DFT results

With SCAN+rVV10, we obtain for CsNaCdO2 (C2/c) an E_f of -1.39 eV atom⁻¹.
With HSE06, we obtain for the Co5Ir(10-10) surface (P-62m) (film thickness 15.1 Å) a work function φ of 4.30 eV.
Calculations on the AuTaW(100) surface (P4/nmm) (film thickness 6.6 Å) with HSE06 yield a work function φ of 4.12 eV.
Calculations on As4BeGeSiZn (I-4) with r2SCAN yield a Debye temperature from elastic constants of 399.7 K.
Calculations on neutral lead on the selenium site (next to 3 Pb) in a sheet of PbSe2Sn (supercell size: 36 atoms) with r²SCAN+rVV10 yield a vertical distance between the top and bottom atoms of 6.012 Å, an average nearest-neighbor outward relaxation at the defect site of 0.163 Å and a maximum host-atom displacement of 0.410 Å.
With PET-OMAD-S (machine-learned potential), we obtain for Ti2NbMoC4 (R-3m) (remark: without LO-TO splitting) a highest-frequency Γ mode without LO–TO splitting of 700 cm-1.
With optPBE-vdW, we obtain for an indium-for-gallium substitution (8-fold site) in Ga9Ir2Y3 (C2/m) (site fraction 1/18) (remark: doubtful: it includes the strain energy of another functional's geometry) a ΔE_sub of 0.58 eV.
With HSE12s, we obtain for the AuNiPd2(11-20) surface (R-3m) (film thickness 4.1 Å) (remark: doubtful: the run may have ended in a false, metastable or unconverged electronic or spin state) a work function φ of 4.59 eV.
Calculations on the Au2HfZn(110) surface (Fm-3m) (film thickness 4.6 Å) with LDA yield a theoretical energy gap of 0.00 eV.
Calculations on a neutral Si-on-N antisite (next to 1 Ge) in Sn3GeSi2N8 (R3m) (28-atom cell, from the pure elements) with PBEsol yield a formation energy E_f of 6.51 eV.
Calculations on the Ir4Mn(001) surface (I4/m) (film thickness 5.7 Å) with HSEsol (remark: not the ground state) yield a work function φ of 5.28 eV.
With LDA, we obtain for a neutral antimony self-interstitial in As4Ga5Sb (I-4) (pure-element reservoirs, 40-atom supercell) (remark: doubtful: it includes the strain energy of another functional's geometry) a formation energy E_f of 3.34 eV.